With r2SCAN with semicore states, we obtain for an O atom (bonded to 3 Ga at 1.83 to 1.98 Å) (the higher in coupling of 2 such) in amorphous gallium zinc oxide with an atomic Ga:Zn ratio of 5:1 (melt-quench model no. 7, without defects) (remark: such values missed their lab check; a learned potential made the glass) a NQCC C_Q for ¹⁷O of 5.30 MHz.
With rev-vdW-DF2, we obtain for an ordered monolayer of the sulfonic acid C8H18O3S (R-SO3H → RSO3* + ½ H2, R = octyl) on clean Ni(111) (4.81 molecules per square nanometre, with 1 in the computational cell) (remark: this kind of calculation missed its lab check) a molecular layer thickness, taken as the vertical distance from the uncoated surface's top atom to the layer's top atom, H not counted of 11.4 Å.
With HSE06 on r2SCAN geometries, we obtain for an O atom (neighbours Zn at 1.97 Å (which has 4 O), Zn at 2.01 Å (4 O), In at 2.09 Å (5 O), In at 2.24 Å (5 O); 2.53 Å from the defect) at an O vacancy with one H 2.4 Å away (charge -1; as H on metal; the missing O was bonded to 2 In and 2 Zn; the metals nearest to the vacant site are In at 1.8 Å, Zn at 2.2 Å, In at 2.4 Å, Zn at 2.4 Å and Zn at 3.5 Å) in amorphous indium zinc oxide with an atomic In:Zn ratio of 1:2 (remark: such values missed their lab check; a learned potential made the glass; it may ionize in a larger cell; metals trap two of the electrons, and in HSE06 such forms are almost never as stable as charge +1) a NQCC C_Q for ¹⁷O of 1.48 MHz and a quadrupolar asymmetry of 0.10.
With HSE06-D3(BJ)//r2SCAN+rVV10, we obtain for the etch step (*Si)2(*SiH)SiBr + Br2(g) → (*Si)2SiBr2 + *SiHBr (Br2 breaking the Si-Si dimer bond) on hydrogen-passivated Si(100)-2×1 surface with one hydrogen atom on each dimer atom (1.18 nm² surface cell) (remark: r2SCAN+rVV10 missed its lab check on barriers; a lower path may exist; for an etchant aimed at that atom, though a free one may go elsewhere) an E_a (from the adsorbed state) of 0.59 eV, an energy of the transition state with respect to the infinitely separated reactants of 0.14 eV and an overall forward barrier (maximum energy rise between any two states in reaction order) of 0.59 eV.
Calculations on thermal ALD of Cu on Cu(111) from [Cu(iPr-amd)]2, then O2, then NH3 (doses: 10 Pa for 2 s then 100 Pa for 10 s then 100 Pa for 10 s, with 5 s purges, iPr-amd: N,N'-diisopropylacetamidinate) with a mean-field microkinetic model on optB88-vdW//rev-vdW-DF2 (worse than guessing on published processes) (remark: this model missed its lab check; the precursor already loosens a ligand as it lands; the model has no sink for the precursor's carbon, so any that stays limits growth; saturation is unsure, as dense layers rebuild the surface; no growth of Cu, with solid CuO favoured; that may be false, as this functional puts deposition too far uphill) yield a net number of Cu atoms deposited per unit area per cycle at 100 °C of 0.00 atoms/nm².
With DFT-PBEsol, we obtain for the band of the O-H stretch of hydrogen-bonded OH bonded to Si (one mode per cell) at the reacting site before the step Ga-O-H* + HfCl4 → Ga-O-HfCl3* + HCl (earlier: GaMe3 binds at O-H and loses Me as CH4, then H2O replaces the grafted group's Me with OH, releasing CH4 (twice)) on α-cristobalite SiO2(101) with 4.9 single silanols per nm² (1.6 nm² cell) (remark: such values missed their lab check in r2SCAN+rVV10; another conformer than in r2SCAN+rVV10) a harmonic frequency of 3276 cm⁻¹.
With transition-state theory with Eckart tunneling on r2SCAN-D4//ωB97X-D3(BJ), we obtain for the gas-phase protolysis WH2Cp2 + CH3CH(CH3)OH → WH(CH3CH(CH3)O)Cp2 + H2 (remark: the same calculation in ωB97M-V missed its lab check on rates) a log₁₀[k_∞(100 °C)/(cm³ molec⁻¹ s⁻¹)] of -43.6, a log₁₀[k_∞(200 °C)/(cm³ molec⁻¹ s⁻¹)] of -37.7, a log₁₀[k_∞(300 °C)/(cm³ molec⁻¹ s⁻¹)] of -33.8 and a log₁₀[k_∞(400 °C)/(cm³ molec⁻¹ s⁻¹)] of -31.0.
With DFT-r2SCAN, we obtain for an O atom (bonded to 2 In and 2 Ga; 3.45 Å from the defect) at interstitial H (charge +1; as a hydroxyl; nearest metals In at 2.6 Å, In at 2.6 Å, Ga at 2.6 Å, Ga at 2.7 Å and In at 3.0 Å) in a-In–Ga–Zn–O with cation ratio In:Ga:Zn = 3:2:1 (remark: such values missed their lab check; a learned potential made the glass) a NQCC C_Q for ¹⁷O of 1.40 MHz and a quadrupolar asymmetry of 0.86.